Task: estimate the HSE12s result for MgBaB2O5 (space group C2) (+1% (100) biaxial strain, out-of-plane dimension fixed).
Answer: calculated band gap 6.36 eV

Q: What does DFT-PBEsol give for PtRh2V (space group P4/mmm)?
A: The phonon-limited resistivity at 300 K is 18.5 μΩ cm.

Q: What does DFT-r2SCAN give for Ti2Ni3Pd3 (space group C222)?
A: The density of states within about 0.4 eV of the Fermi level is 0.866 states/eV per atom, the highest zone-centre vibration of the computed cell is 262.2 cm⁻¹ and the energy of mixing from TiPd3 and TiNi3 in the I4/mmm structure is 51.02 meV/atom.

Task: estimate the r2SCAN+D3(BJ) result for PtZrHfS6 (space group P3m1) (remark: without LO-TO splitting).
Answer: highest zone-center phonon 360 cm⁻¹

Q: What does DFT-HSE06 give for anatase titanium dioxide (space group I4_1/amd) ([001], [100] shear strain component = +4.5%)?
A: The calculated band gap is 3.61 eV.
As measured, unstrained TiO2 (anatase, I41/amd) has a band gap of 3.2 eV.

Q: What does DFT-r2SCAN give for Ga2Lu2P2SbAs (space group P2) (keeping the In2Ga2P2SbAs lattice)?
A: The mean distance to the nearest neighbour is 2.467 Å and the mean distance from the Lu site to its 4 nearest neighbours is 2.667 Å.

Q: What does DFT-PBEsol give for Al3BN2As2 (space group P3m1)?
A: The density of states within about 0.2 eV of the Fermi level is 0.155 states/eV per atom, the shear modulus (Hill average) is 60.27 GPa, the Young's modulus (Hill average) is 155.1 GPa, the elastic constant C11 is 207.6 GPa, the elastic constant C12 is 59.85 GPa and the elastic constant C13 is 77.31 GPa.

Q: What does DFT-r2SCAN give for In2MgCa (space group Fm-3m)?
A: The formation energy is -0.38 eV per atom.

Task: estimate the PET-OMat-S (machine-learned potential) result for lanthanum indate (space group P6_3/mmc) (+2.4% (0001) biaxial strain, out-of-plane dimension fixed).
Answer: energy relative to the unstrained cell 15.21 meV/atom and mean in-plane stress, positive in tension 5.974 GPa

Q: What does N12 give for cadmium thiogallate (space group P-42m)?
A: The elastic constant C33 is 66.13 GPa, the elastic constant C44 is 28.11 GPa, the Poisson's ratio (Hill average) is 0.282, the longitudinal speed of sound in a polycrystal is 4.503 km/s, the transverse speed of sound in a polycrystal is 2.482 km/s and the elastic Debye temperature is 292.9 K.
Measurements on CdGa2S4 (phase not stated) find a Debye temperature of 373 K (80 K, calorimetric, effective value from heat capacity at the stated temperature).

Q: What does WC give for VRuIrPt (space group Pmmm) (remark: doubtful: it includes the strain energy of another functional's geometry)?
A: The formation energy is -0.39 eV per atom.

Task: estimate the r2SCAN+D3(BJ) result for bismuth antimonate (space group I4_1/a).
Answer: formation energy -1.43 eV per atom